Simulation summary

Formula, Space group, Case, Theory, Remark, Result
ligand redistribution Al(CH3)2Cl(g) + SiCl(CH3)3(g) → Al(CH3)Cl2(g) + Si(CH3)4(g), -, -, ωB97M-V//ωB97X-D3(BJ), not checked against measurements, ΔH_rxn at 298 K -41.8 kJ/mol; ΔG_r at 1 bar and 100 °C -34.5 kJ/mol; ΔG_r at 1 bar and 200 °C -32.9 kJ/mol; ΔG_r at 1 bar and 300 °C -31.3 kJ/mol; ΔG_r at 1 bar and 400 °C -29.7 kJ/mol
Nb4N3, I4/mmm, "dissolved Sn, rich limits set by the pure elements or spontaneous vacancies, ignoring other compounds", r²SCAN, not checked against measurements, "activation energy for interstitial diffusion at equilibrium under Nb-rich conditions, referenced to the most stable site 6.26 eV; activation energy for interstitial diffusion at equilibrium under N-rich conditions, referenced to the most stable site 7.88 eV"
reaction Rh(hfac)(CO)2* + O* → Rh(hfac)(CO)* + CO2* on Rh(211) precovered with 5.6 O per nm², -, "1.78 nm² cell, hfac: hexafluoroacetylacetonate", r2SCAN+rVV10//rev-vdW-DF2, "the same calculation in rev-vdW-DF2 missed its lab check on clean surfaces' barriers; the layer rearranges into a higher form than its reference, and a lower one may exist; the barrier may be too high, as the path starts above the reactants' lowest state; the barrier may be too low, as DFT didn't follow the whole path; the slab's lower magnetic state isn't used", activation energy relative to the separately adsorbed reactants 1.54 eV
4H-SiC, P63mc, "Si on C's site next to vanadium (V, which isn't a vacancy) on Si's site, 4H polytype, charge -1, spin 1, on the quasi-cubic site of C and the quasi-cubic site of Si, about C3v symmetry", HSE, -, N↑ − N↓ summed over all C atoms 0.13 electrons; N↑ − N↓ summed over all Si atoms 0.15 electrons; N↑ − N↓ summed over all V atoms 1.72 electrons
α-cristobalite SiO2(101) slab bearing 4.9 single silanols (≡Si-OH) per square nanometer of surface, -, "band of the Si-O stretch of OH bonded to Si (mixed with the motion of the slab's own bonds; bend of OH bonded to Si; the higher in wavenumber of 2 such; 2 modes per cell) at the reacting site after the step O-HfBr3* + H2O → O-HfBr2(OH)* + HBr (earlier: HfBr4 binds at O-H and loses Br as HBr), lateral cell size 1.6 nm²", rev-vdW-DF2, the product may have lower forms, bond length averaged over the stretching bonds 1.644 angstrom
"hydroxylated α-Al2O3(0001), with 5.1 terminal OH and 5.1 bridging OH per nm²", -, "reaction O-H* + MgCp2 → O-Mg(C5H5)* + CpH (first ligand exchange), 1.37 nm² cell", r2SCAN+rVV10, "this method missed its lab check on barriers; other bonds change too; the path ends above the lowest product, and the step's own rise may be far lower", "overall activation energy (maximum energy increase from any state to any later state, including desorption) 0.83 eV"
θ-CuAl2(001) (Al-terminated)/TiN(001) CSL interface with Mg in place of Al, -, "interfacial solute density of one atom per 0.72 nm², 1:4 surface cells in coincidence at 0°, TiN side strained by 0.3% and 0.3%", r²SCAN, "not checked against measurements; an idealized interface, with no sites tried inside the TiN", solute segregation energy to the energetically preferred site from a substitutional site in bulk CuAl2 (negative if bound) -0.06 eV
Al2O3/GaN(0001) stack, -, "O vacancy with added 2 H (charge +2; 0.9 Å into the amorphous Al2O3 from the interface at the Ga face (0001) of GaN; nearest its centre are H at 1.0 Å, H at 1.8 Å and Al at 1.8 Å) in a stack", PBEsol on HSE06 geometries, atoms' shifts narrowly missed their lab check; one small model of the interface; the glass has partly ordered, "initial-state N 1s binding energy shift due to the defect, for a single atom 3.4 Å from the defect centre 0.59 eV; initial-state Al 2p binding energy shift due to the defect, for a single atom 3.7 Å from the defect centre 1.03 eV; initial-state Al 2p binding energy shift due to the defect, for a single atom 3.8 Å from the defect centre 1.07 eV; initial-state N 1s binding energy shift due to the defect, for a single atom 3.8 Å from the defect centre 0.50 eV; initial-state Al 2p binding energy shift due to the defect, for a single atom 4.0 Å from the defect centre 0.84 eV; initial-state O 1s binding energy shift due to the defect, for a single atom 4.1 Å from the defect centre 0.77 eV"